Formula, Symmetry, Functional, Volume [Å^3/atom]
HfV6P4, P-6m2, r2SCAN meta-GGA, 13.5